{"compound": "substitutional Sn on Si site 5 (6 Ti and 2 Si neighbors) in the film of the amorphous Ti0.50Si0.50/Si contact (sample 7)", "method": "r²SCAN (VASP, relaxed)", "segregation energy E_seg from the bulk [eV]": -0.185, "shift in the Schottky barrier for electrons [eV]": -0.0536, "dopant-induced volume change [Å3]": 3.92}
{"compound": "a-Ti0.50Si0.50/Si interface model 24 with In_Si in plane 2 (site 4, 4 Si in the first shell)", "method": "r²SCAN (VASP, relaxed)", "segregation energy E_seg from the bulk [eV]": -0.64, "shift in the Schottky barrier for electrons [eV]": 0.399, "dopant-induced volume change [Å3]": 6.66}
{"compound": "P-doped a-Ti0.50(Si,Ge)0.50/Si0.5Ge0.5 contact sample 4 (dopant on Si site 1, plane 3, coordination: 3 Ge + 1 Si)", "method": "r²SCAN (VASP, relaxed)", "segregation energy E_seg from the bulk [eV]": -0.501, "shift in the Schottky barrier for electrons [eV]": -0.272, "dopant-induced volume change [Å3]": 6.44}
{"compound": "As for Si in plane 1 (site 3, with 2 Ti, 2 Ge and 2 Si as neighbours) at a contact of amorphous Ti0.33(Si,Ge)0.67 on Si0.5Ge0.5, sample 4", "method": "HSE06+SOC", "segregation energy E_seg from the bulk [eV]": -0.608, "shift in the Schottky barrier for electrons [eV]": -0.0914}
{"compound": "Se for Ge in the film (site 17, with 5 Ti, 1 Ge and 3 Si as neighbours) at a contact of amorphous Ti0.50(Si,Ge)0.50 on Si0.5Ge0.5, wide sample 3", "method": "PET-MAD (a learned potential, unrelaxed)", "segregation energy E_seg from the bulk [eV]": -1.83}
{"compound": "atom of aluminum inserted among 2 Ti and 8 Si neighbours in a void of the amorphous Ti0.50Si0.50 contact film on Si (sample no. 8, site no. 2)", "method": "r²SCAN (VASP, relaxed)", "segregation energy E_seg from the bulk [eV]": -0.58, "shift in the Schottky barrier for electrons [eV]": -0.273, "dopant-induced volume change [Å3]": 7.10}
{"compound": "B substituting for Ge in the film of an amorphous Ti0.33(Si,Ge)0.67 contact on Si0.5Ge0.5 (site 1, 1 Ti and 4 Ge neighbors, sample 2)", "method": "HSE06+SOC", "segregation energy E_seg from the bulk [eV]": -0.0727, "shift in the Schottky barrier for electrons [eV]": 0.117}
{"compound": "substitutional As on Si site 4 (1 Ti and 4 Si neighbors) in layer 2 of the a-Ti0.50Si0.50/Si interface (sample 15)", "method": "HSE06+SOC", "segregation energy E_seg from the bulk [eV]": -0.57, "shift in the Schottky barrier for electrons [eV]": -0.318}
{"compound": "a-Ti0.50Si0.50/Si interface model 25 with B_Si in plane 3 (site 1, 4 Si in the first shell)", "method": "r²SCAN (VASP, relaxed)", "segregation energy E_seg from the bulk [eV]": -0.713, "shift in the Schottky barrier for electrons [eV]": 0.532, "dopant-induced volume change [Å3]": -11.1}
{"compound": "substitutional Ga on Si site 8 (7 Ti and 2 Si neighbors) in the film of the amorphous Ti0.50Si0.50/Si contact (sample 23)", "method": "r²SCAN (VASP, relaxed)", "segregation energy E_seg from the bulk [eV]": -0.414, "shift in the Schottky barrier for electrons [eV]": 0.000835, "dopant-induced volume change [Å3]": 1.59}
{"compound": "Sb for Si in plane 2 (site 4, with 2 Ti and 4 Si as neighbours) at a contact of amorphous Ti0.50Si0.50 on Si, sample 9", "method": "r²SCAN (VASP, relaxed, spin orbit: False)", "segregation energy E_seg from the bulk [eV]": -0.966, "shift in the Schottky barrier for electrons [eV]": 0.0825, "dopant-induced volume change [Å3]": 7.67}
{"compound": "In for Ge in plane 2 (site 3, with 1 Ge and 3 Si as neighbours) at a contact of amorphous Ti0.33(Si,Ge)0.67 on Si0.5Ge0.5, sample 3", "method": "r²SCAN (VASP, relaxed)", "segregation energy E_seg from the bulk [eV]": -0.103, "shift in the Schottky barrier for electrons [eV]": 0.235, "dopant-induced volume change [Å3]": -1.54}